Simulation summary

monoclinic HfO$_{2}$, Nb-O pair (Nb$_{\mathrm{Hf}}$–O$_{\mathrm{i}}$), charge 0, spin 1/2, about C1 symmetry, nucleus: O with 3 Hf at 2.05 to 2.10 Å, 4.4 Å from the atom with the most spin
functional: r2SCAN on HSE06 geometries
remark: this charge is never the stable one; in a test radical the isotropic part was over 25% off the all-electron value
isotropic hyperfine interaction with the oxygen-17 nucleus: -6.55 MHz
anisotropic part b of the ¹⁷O hyperfine interaction (A∥ = a$_{iso}$ + 2b): -3.68 MHz

alpha-Al$_{2}$O$_{3}$, Si-Si pair (Si$_{\mathrm{Al}}$–Si$_{\mathrm{Al}}$), charge +1, spin 1/2, about C1 symmetry, nucleus: O with 1 Si at 1.73 Å and 3 Al at 1.89 to 2.10 Å, 1.73 Å from the atom with the most spin
functional: HSE06
remark: this charge is never the stable one
isotropic hyperfine interaction with the oxygen-17 nucleus: -113 MHz
anisotropic part b of the ¹⁷O hyperfine interaction (A∥ = a$_{iso}$ + 2b): -9.26 MHz
spin density integrated over the atom's Voronoi cell: 0.063 electrons
l = 0 projected spin population in the atom's PAW sphere: 0.012 electrons
site-projected net spin of p character (PAW sphere): 0.039 electrons

monoclinic ZrO$_{2}$, Ca-Ti pair (Ca$_{\mathrm{Zr}}$–Ti$_{\mathrm{Zr}}$), charge -1, spin 1/2, about C1 symmetry, nucleus: O with 3 Zr at 2.16 to 2.20 Å and 1 O at 2.17 Å, with the most spin
functional: HSE06
remark: this charge is never the stable one
isotropic hyperfine interaction with the oxygen-17 nucleus: -68.7 MHz
anisotropic part b of the ¹⁷O hyperfine interaction (A∥ = a$_{iso}$ + 2b): -93.8 MHz
¹⁷O nuclear quadrupole coupling e²Qq/h: -9.05 MHz
electric field gradient asymmetry parameter: 0.12
spin density integrated over the atom's Voronoi cell: 0.585 electrons
l = 0 projected spin population in the atom's PAW sphere: 0.012 electrons

HfZrO4 (Pc), Ag on Hf's site, polar orthorhombic phase, Hf and Zr in alternate (001) planes, charge +1, spin 1, about C1 symmetry, nucleus: O with 2 Zr at 2.10 to 2.11 Å, 1 O at 2.19 Å and 1 Hf at 2.67 Å, 4.67 Å from the atom with the most spin
functional: DD-PBE0 on HSE06 geometries
remark: a lower, rearranged state exists
isotropic hyperfine interaction with the oxygen-17 nucleus: -20.8 MHz
anisotropic part b of the ¹⁷O hyperfine interaction (A∥ = a$_{iso}$ + 2b): -45.2 MHz
¹⁷O nuclear quadrupole coupling e²Qq/h: -9.67 MHz
spin density integrated over the atom's Voronoi cell: 0.563 electrons